Relaxed structures from a DFT study of CH3N(CH)CH3 adsorbed on Al-terminated D023-ZrAl3(110)

They can include metastable forms and reference structures, such as a clean host or a free molecule. Learned potentials proposed many of the starting structures, and made any amorphous part.

A slab (Al66C3H7NZr18), relaxed in rev-vdW-DF2 with the first 48 atoms held:
95
Lattice="12.1265 0 0 -0.2084 12.1247 0 0 0 25" pbc="T T F"
Al 6.063 0 6
Al 0.993 1.01 6
Al 8.05 2.021 6
Al 2.979 3.031 6
Al 10.036 4.042 6
Al 4.966 5.052 6
Al -0.104 6.062 6
Al 6.952 7.073 6
Al 1.882 8.083 6
Al 8.938 9.094 6
Al 3.869 10.104 6
Al 10.925 11.114 6
Al 3.529 0.505 7.417
Zr 10.662 1.439 7.417
Zr 5.437 2.602 7.417
Al 0.444 3.537 7.417
Al 7.502 4.546 7.417
Zr 2.508 5.481 7.417
Zr 9.41 6.644 7.417
Al 4.416 7.579 7.417
Al 11.474 8.588 7.417
Zr 6.481 9.523 7.417
Zr 1.256 10.685 7.417
Al 8.389 11.62 7.417
Al 6.063 0 8.834
Al 0.993 1.01 8.834
Al 8.05 2.021 8.834
Al 2.979 3.031 8.834
Al 10.036 4.042 8.834
Al 4.966 5.052 8.834
Al -0.104 6.062 8.834
Al 6.952 7.073 8.834
Al 1.882 8.083 8.834
Al 8.938 9.094 8.834
Al 3.869 10.104 8.834
Al 10.925 11.114 8.834
Zr 3.451 0.581 10.25
Al 10.584 1.516 10.25
Al 5.515 2.525 10.25
Zr 0.522 3.46 10.25
Zr 7.423 4.623 10.25
Al 2.43 5.558 10.25
Al 9.488 6.567 10.25
Zr 4.495 7.502 10.25
Zr 11.396 8.665 10.25
Al 6.403 9.599 10.25
Al 1.334 10.608 10.25
Zr 8.467 11.543 10.25
Al 6.062 0.008 11.649
Al 8.037 2.002 11.617
Al 10.027 4.043 11.579
Al -0.102 6.065 11.583
Al 1.88 8.083 11.582
Al 3.862 10.107 11.58
Al 1.015 1.028 11.721
Al 2.986 3.013 11.722
Al 4.989 5.053 11.724
Al 6.94 7.056 11.719
Al 8.951 9.115 11.716
Al 10.906 11.105 11.716
Zr 10.663 1.461 13.038
Zr 2.511 5.487 13.041
Zr 9.426 6.666 13.043
Zr 6.467 9.52 13.04
Zr 1.242 10.673 13.04
Zr 5.498 2.575 13.146
Al 8.408 11.609 13.327
Al 3.472 0.534 13.372
Al 0.526 3.475 13.381
Al 7.47 4.634 13.39
Al 4.482 7.508 13.386
Al 11.397 8.668 13.432
Al 10.105 4.099 14.218
Al -0.089 6.077 14.231
Al 1.872 8.075 14.232
Al 3.814 10.051 14.228
Al 8.183 2.153 14.329
Al 5.777 11.924 14.386
Al 1.005 1.017 14.535
Al 2.949 3.01 14.52
Al 4.983 5.091 14.531
Al 6.948 7.074 14.544
Al 8.93 9.144 14.545
Al 10.877 11.13 14.544
C 6.291 1.461 15.367
H 5.405 1.833 15.906
N 7.534 1.799 16.151
H 8.027 11.935 16.326
H 6.99 3.831 16.378
C 8.062 0.686 16.965
C 7.351 2.995 16.996
H 9.017 0.988 17.421
H 8.308 3.273 17.459
H 7.334 0.422 17.752
H 6.607 2.784 17.784

A slab (Al66C3H7NZr18), relaxed in rev-vdW-DF2 with the first 48 atoms held:
95
Lattice="12.1265 0 0 -0.2084 12.1247 0 0 0 25" pbc="T T F"
Al 6.063 0 6
Al 0.993 1.01 6
Al 8.05 2.021 6
Al 2.979 3.031 6
Al 10.036 4.042 6
Al 4.966 5.052 6
Al -0.104 6.062 6
Al 6.952 7.073 6
Al 1.882 8.083 6
Al 8.938 9.094 6
Al 3.869 10.104 6
Al 10.925 11.114 6
Al 3.529 0.505 7.417
Zr 10.662 1.439 7.417
Zr 5.437 2.602 7.417
Al 0.444 3.537 7.417
Al 7.502 4.546 7.417
Zr 2.508 5.481 7.417
Zr 9.41 6.644 7.417
Al 4.416 7.579 7.417
Al 11.474 8.588 7.417
Zr 6.481 9.523 7.417
Zr 1.256 10.685 7.417
Al 8.389 11.62 7.417
Al 6.063 0 8.834
Al 0.993 1.01 8.834
Al 8.05 2.021 8.834
Al 2.979 3.031 8.834
Al 10.036 4.042 8.834
Al 4.966 5.052 8.834
Al -0.104 6.062 8.834
Al 6.952 7.073 8.834
Al 1.882 8.083 8.834
Al 8.938 9.094 8.834
Al 3.869 10.104 8.834
Al 10.925 11.114 8.834
Zr 3.451 0.581 10.25
Al 10.584 1.516 10.25
Al 5.515 2.525 10.25
Zr 0.522 3.46 10.25
Zr 7.423 4.623 10.25
Al 2.43 5.558 10.25
Al 9.488 6.567 10.25
Zr 4.495 7.502 10.25
Zr 11.396 8.665 10.25
Al 6.403 9.599 10.25
Al 1.334 10.608 10.25
Zr 8.467 11.543 10.25
Al 6.06 0.012 11.577
Al 8.043 2.026 11.58
Al 10.029 4.045 11.585
Al -0.102 6.064 11.584
Al 1.883 8.083 11.586
Al 3.864 10.118 11.584
Al 0.995 1.01 11.705
Al 4.974 5.046 11.711
Al 6.95 7.071 11.707
Al 8.955 9.112 11.717
Al 10.907 11.099 11.716
Al 2.971 3.005 11.764
Zr 10.643 1.449 13.038
Zr 2.499 5.506 13.025
Zr 9.437 6.644 13.039
Zr 6.469 9.554 13.037
Zr 1.251 10.665 13.037
Zr 5.422 2.63 13.173
Al 3.436 0.556 13.353
Al 0.464 3.503 13.362
Al 7.446 4.639 13.394
Al 4.463 7.556 13.397
Al 11.409 8.654 13.407
Al 8.451 11.563 13.412
Al 8.062 2.03 14.227
Al 10.028 4.05 14.242
Al -0.092 6.071 14.238
Al 1.879 8.079 14.239
Al 3.858 10.117 14.239
Al 5.846 12.112 14.224
Al 0.977 1.001 14.508
Al 6.977 7.109 14.49
Al 8.949 9.108 14.538
Al 10.91 11.105 14.54
Al 2.827 3.002 14.615
Al 4.974 5.152 14.571
C 4.545 3.092 15.565
H 4.892 2.208 16.125
H 6.956 3.925 16.348
N 4.882 4.337 16.361
H 2.894 4.911 16.787
C 6.173 4.199 17.068
C 3.834 4.739 17.326
H 6.439 5.15 17.551
H 6.093 3.407 17.834
H 4.136 5.67 17.83
H 3.689 3.939 18.072

A slab (Al66C3H7NZr18), relaxed in rev-vdW-DF2 with the first 48 atoms held:
95
Lattice="12.1265 0 0 -0.2084 12.1247 0 0 0 25" pbc="T T F"
Al 6.063 0 6
Al 0.993 1.01 6
Al 8.05 2.021 6
Al 2.979 3.031 6
Al 10.036 4.042 6
Al 4.966 5.052 6
Al -0.104 6.062 6
Al 6.952 7.073 6
Al 1.882 8.083 6
Al 8.938 9.094 6
Al 3.869 10.104 6
Al 10.925 11.114 6
Al 3.529 0.505 7.417
Zr 10.662 1.439 7.417
Zr 5.437 2.602 7.417
Al 0.444 3.537 7.417
Al 7.502 4.546 7.417
Zr 2.508 5.481 7.417
Zr 9.41 6.644 7.417
Al 4.416 7.579 7.417
Al 11.474 8.588 7.417
Zr 6.481 9.523 7.417
Zr 1.256 10.685 7.417
Al 8.389 11.62 7.417
Al 6.063 0 8.834
Al 0.993 1.01 8.834
Al 8.05 2.021 8.834
Al 2.979 3.031 8.834
Al 10.036 4.042 8.834
Al 4.966 5.052 8.834
Al -0.104 6.062 8.834
Al 6.952 7.073 8.834
Al 1.882 8.083 8.834
Al 8.938 9.094 8.834
Al 3.869 10.104 8.834
Al 10.925 11.114 8.834
Zr 3.451 0.581 10.25
Al 10.584 1.516 10.25
Al 5.515 2.525 10.25
Zr 0.522 3.46 10.25
Zr 7.423 4.623 10.25
Al 2.43 5.558 10.25
Al 9.488 6.567 10.25
Zr 4.495 7.502 10.25
Zr 11.396 8.665 10.25
Al 6.403 9.599 10.25
Al 1.334 10.608 10.25
Zr 8.467 11.543 10.25
Al 6.063 0 11.583
Al 8.05 2.022 11.585
Al 10.031 4.045 11.583
Al 12.014 6.051 11.573
Al 1.896 8.095 11.572
Al 3.866 10.113 11.583
Al 1.002 1.022 11.717
Al 2.968 3.023 11.718
Al 4.973 5.063 11.718
Al 6.938 7.061 11.72
Al 8.964 9.103 11.737
Al 10.909 11.079 11.776
Zr 10.652 1.458 13.042
Zr 5.451 2.588 13.042
Zr 2.487 5.502 13.036
Zr 6.465 9.533 13.039
Zr 1.28 10.691 13.043
Zr 9.403 6.625 13.056
Al 3.488 0.563 13.385
Al 0.508 3.49 13.396
Al 7.44 4.585 13.388
Al 4.463 7.517 13.399
Al 8.462 11.548 13.354
Al 11.303 8.744 13.82
Al 8.049 2.016 14.239
Al 10.037 4.039 14.23
Al 12.011 6.081 14.218
Al 1.849 8.101 14.216
Al 3.869 10.101 14.228
Al 5.861 12.123 14.237
Al 1.07 1.068 14.526
Al 2.981 3.038 14.525
Al 4.96 5.052 14.525
Al 6.894 6.994 14.524
Al 8.726 8.98 14.644
Al 11.005 11.399 14.706
C 10.643 9.776 15.729
H 11.501 9.346 16.275
N 9.366 9.44 16.449
H 8.629 11.422 16.484
H 9.945 7.437 16.789
C 8.761 10.578 17.174
C 9.534 8.284 17.355
H 7.777 10.28 17.566
H 8.559 7.995 17.773
H 9.421 10.887 18.003
H 10.225 8.552 18.173

A slab (Al66C3H7NZr18), relaxed in rev-vdW-DF2 with the first 48 atoms held:
95
Lattice="12.1265 0 0 -0.2084 12.1247 0 0 0 25" pbc="T T F"
Al 6.063 0 6
Al 0.993 1.01 6
Al 8.05 2.021 6
Al 2.979 3.031 6
Al 10.036 4.042 6
Al 4.966 5.052 6
Al -0.104 6.062 6
Al 6.952 7.073 6
Al 1.882 8.083 6
Al 8.938 9.094 6
Al 3.869 10.104 6
Al 10.925 11.114 6
Al 3.529 0.505 7.417
Zr 10.662 1.439 7.417
Zr 5.437 2.602 7.417
Al 0.444 3.537 7.417
Al 7.502 4.546 7.417
Zr 2.508 5.481 7.417
Zr 9.41 6.644 7.417
Al 4.416 7.579 7.417
Al 11.474 8.588 7.417
Zr 6.481 9.523 7.417
Zr 1.256 10.685 7.417
Al 8.389 11.62 7.417
Al 6.063 0 8.834
Al 0.993 1.01 8.834
Al 8.05 2.021 8.834
Al 2.979 3.031 8.834
Al 10.036 4.042 8.834
Al 4.966 5.052 8.834
Al -0.104 6.062 8.834
Al 6.952 7.073 8.834
Al 1.882 8.083 8.834
Al 8.938 9.094 8.834
Al 3.869 10.104 8.834
Al 10.925 11.114 8.834
Zr 3.451 0.581 10.25
Al 10.584 1.516 10.25
Al 5.515 2.525 10.25
Zr 0.522 3.46 10.25
Zr 7.423 4.623 10.25
Al 2.43 5.558 10.25
Al 9.488 6.567 10.25
Zr 4.495 7.502 10.25
Zr 11.396 8.665 10.25
Al 6.403 9.599 10.25
Al 1.334 10.608 10.25
Zr 8.467 11.543 10.25
Al 8.061 2.034 11.572
Al 10.045 4.039 11.583
Al -0.104 6.062 11.583
Al 1.883 8.084 11.585
Al 3.872 10.099 11.583
Al 5.844 12.117 11.573
Al 1.005 1.019 11.717
Al 2.972 3.019 11.718
Al 4.977 5.059 11.718
Al 6.94 7.058 11.72
Al 8.947 9.12 11.738
Al 10.89 11.098 11.776
Zr 10.667 1.464 13.042
Zr 5.459 2.581 13.036
Zr 2.495 5.495 13.042
Zr 9.421 6.628 13.039
Zr 1.276 10.675 13.042
Zr 6.463 9.516 13.056
Al 3.481 0.568 13.396
Al 0.503 3.497 13.385
Al 7.439 4.591 13.399
Al 4.457 7.518 13.388
Al 11.401 8.66 13.354
Al 8.549 11.451 13.824
Al 8.069 1.987 14.216
Al 10.034 4.043 14.228
Al 12.021 6.068 14.237
Al 1.878 8.083 14.239
Al 3.866 10.105 14.23
Al 5.874 12.114 14.217
Al 1.05 1.089 14.526
Al 2.986 3.033 14.525
Al 4.966 5.046 14.525
Al 6.876 7.013 14.524
Al 8.83 8.877 14.644
Al 11.209 11.2 14.705
C 9.592 10.81 15.729
H 9.155 11.66 16.281
N 9.281 9.526 16.449
H 11.276 8.825 16.479
H 7.268 10.069 16.792
C 10.431 8.94 17.171
C 8.124 9.674 17.357
H 10.151 7.949 17.559
H 7.853 8.694 17.775
H 10.727 9.602 18.002
H 8.382 10.369 18.175
